{"formula": "cadmium platinum oxide CdPt3O6", "sg": "No. 65", "xc": "r²SCAN+rVV10", "energy of formation [eV per atom]": -0.88}
{"formula": "PoTe", "sg": "No. 154", "xc": "r²SCAN+rVV10", "net moment [μB per atom]": 0.00}
{"formula": "potassium neptunium oxide K2NpO4", "sg": "No. 139", "xc": "hybrid DFT (HSE06)", "calculated least direct gap [eV]": 3.59}
{"formula": "F3O4Pb2Re", "sg": "No. 9", "xc": "r²SCAN+rVV10", "density [g/cm³]": 8.04, "energy above competing phases [meV/atom]": 29, "cohesive energy [eV/atom]": 4.93}